HfNi2Si3 (I4/mmm), (001) surface, no spin / DFT-r2SCAN / surface energy per unit area 1.98 J m⁻²
HfZnAl2 (P4/mmm), (111) surface / DFT-r2SCAN / work function Φ 4.53 eV
Ba2PdSn6(20-21) surface (P-3m1, trigonal) / DFT-r2SCAN / work function Φ 3.49 eV
Zr4Zn2O(103) surface (P4/mmm, tetragonal) / DFT-r2SCAN / work function Φ 4.14 eV
MgAg6Sn (Pmm2, orthorhombic) / DFT-r2SCAN / bulk modulus 88 GPa
Ca2BiF (P21/c, monoclinic) / DFT-HSE06 / calculated minimum vertical gap between the valence and conduction bands 1.52 eV / calculated E_gap with SO coupling 1.09 eV
Cu2HgSnTe4 (I-42m) / DFT-r2SCAN / volume per atom 30.2 A^3/atom
IrAl2Si2 (C2/m, monoclinic) / DFT-r2SCAN / bulk modulus 149 GPa
Te3SeO8 (P-1) / r2SCAN+rVV10 / modulus of elasticity in shear 21 GPa / E 55 GPa
Ba3Mo2O9 (C2/c, monoclinic) / DFT-HSE06 (remark: without LO-TO splitting) / top zone-centre optical mode 891 1/cm
CaPt2B (P6222, hexagonal) / r2SCAN, intrinsic part, bands filled at 300 K / collinear spin Hall conductivity from r2SCAN with spins parallel to the spin current 18 ħ/e S/cm / spin Hall conductivity (r2SCAN) 206 ħ/e S/cm
boron carbide (B4C) (Cm, monoclinic), (20-1) slab / DFT-r2SCAN (remark: may be polar) / surface energy per unit area 2.90 J m⁻²
pre-perovskite lead titanate (I4/m, tetragonal) / DFT-r2SCAN / lattice contribution to the thermal conductivity along a at room temperature (Boltzmann transport, r2SCAN functional) 1.10 W/mK / component of the lattice thermal conductivity tensor along b at room temperature (DFT-r2SCAN, BTE) 1.10 W/mK / lattice thermal conductivity κL in the c direction at room temperature from the phonon BTE with the r2SCAN functional 2.98 W/mK / Λ at κ_cum/κL = 0.5 (r2SCAN phonon BTE, 300 K) 4.6 nm / directionally averaged lattice thermal conductivity κl at room temperature for a monoisotopic composition (Peierls–Boltzmann equation, r2SCAN) 1.73 W/mK / r2SCAN BTE 4ph share of heat-carrying phonon scattering at room temperature 22.0 %; vs experimental value: PbTiO3 (P4mm): thermal conductivity 2 W/(m K) (single crystal)
terbium (Tb) (P63/mmc, hexagonal), (10-13) slab / r2SCAN+rVV10 / surface energy per unit area 1.19 J m⁻²
Ag2ZnSnTe3Se (Cm, monoclinic) / r2SCAN+rVV10 / width of the hyperbolic energy window 0.00 eV / C* 5 / lightness index L* 60 / a* 2 / b* component in CIE L*a*b* color space -5 / solar absorptance of a flat surface 71 %
BeAl2S4 (I-4, tetragonal) / DFT-r2SCAN / total magnetic moment per atom 0.00 μB per atom
samarium (Sm) (Fm-3m, cubic), (100) slab / DFT-r2SCAN / work function Φ 2.65 eV; vs experimental value: Sm (rhombohedral, R-3m): work function 2.7 eV
terbium chromate(V) (TbCrO4) (I41/amd, tetragonal) / HSE06, on the structure from r2SCAN+U / optical permittivity ε_opt 4.07
ZnMoO2 (C2/m, monoclinic), carriers: both / HSE06 with spin-orbit coupling where it matters, averaged at 300 K, over all directions (remark: without spin-orbit coupling) / average hole effective mass (HSE06) 1.37 m_0
CdBe4Te5 (I-4, tetragonal), temperature: 900, bands: hse06, carriers: electrons, doping: 19 / strained cells' stresses (r2SCAN+rVV10) / longitudinal modulus used as AMSET input 101 GPa
MgHfN2 (I41/amd) / ensemble Monte Carlo (on r2SCAN's valleys corrected by HSE06) / electron velocity roll-off from the peak field Ep to 2E_p 29 % / maximum of the electron velocity–field curve 2.74 10⁷ cm/s / field strength at which the electron drift velocity rises to 90% of its maximum 170 kV/cm / longitudinal electron mobility (∥ E, Monte Carlo) 780 cm²/Vs / threshold field Eth for peak electron velocity 240 kV/cm / ensemble-averaged electron energy at a field strength of 300 kV/cm 0.416 eV
CaCo2O4 (Pnma) / DFT-r2SCAN / volume per atom 9.3 A^3/atom
Mn3CoSi (P213, cubic) / DFT-PBEsol / modulus of elasticity in shear 111 GPa / E 282 GPa
BaZrTe3 (Pnma) / G0W0 from r2SCAN / calculated Eg,dir − Eg (G0W0, no excitonic effects) 0.00 eV
SrY4GeTe5 (C2/m, monoclinic) / DFT-HSE06 / volume per atom 32.9 A^3/atom
Y2O2Te (C2/c), temperature: 300 / DFT-HSE06 / lattice thermal cond. κ_latt ∥ c (T = 300 K, HSE06, Boltzmann eq.) 6.09 W/mK
Li2MgIn8 (P4/mmm), (101) surface / DFT-r2SCAN / surface energy per unit area 0.53 J m⁻²
α-Cu3V2O8 (P-1) / r2SCAN+U / formation energy per atom -1.64 eV per atom
AgZn2InS4 (I-42m, tetragonal) / Boltzmann equation in r2SCAN / relative coherence contribution to the lattice thermal conductivity at room temperature (BTE, r2SCAN) 2.52 % / ratio of maximum to minimum directional lattice thermal conductivity at room temperature from the Boltzmann transport equation with the r2SCAN functional 1.14 / lowest directional κL at room temperature (r2SCAN, phonon BTE) 3.47 W/mK / average phonon broadening relative to mode frequency at room temperature from the BTE with the r2SCAN functional 1.41 % / BTE-calculated mean phonon thermal conductivity κph at room temperature using the r²SCAN functional 3.80 W/mK
AgMgGaSe3 (Cm, monoclinic) / DFT-HSE06 / volume per atom 25.6 A^3/atom
orthorhombic iron disilicide / DFT-r2SCAN / lattice contribution to the thermal conductivity along a at room temperature (Boltzmann transport, r2SCAN functional) 26.59 W/mK / component of the lattice thermal conductivity tensor along b at room temperature (DFT-r2SCAN, BTE) 26.92 W/mK / lattice thermal conductivity κL in the c direction at room temperature from the phonon BTE with the r2SCAN functional 27.23 W/mK / Λ at κ_cum/κL = 0.5 (r2SCAN phonon BTE, 300 K) 53.9 nm / directionally averaged lattice thermal conductivity κl at room temperature for a monoisotopic composition (Peierls–Boltzmann equation, r2SCAN) 27.83 W/mK / r2SCAN BTE 4ph share of heat-carrying phonon scattering at room temperature 3.0 %; vs experimental value: thermal conductivity 4 W/(m K) (300 K), thermal conductivity 12.2 W/(m K) (polycrystal, 293 K)
Na3MgHP2O8 (P-1, triclinic) / r2SCAN+rVV10 / total magnetic moment per atom 0.00 μB per atom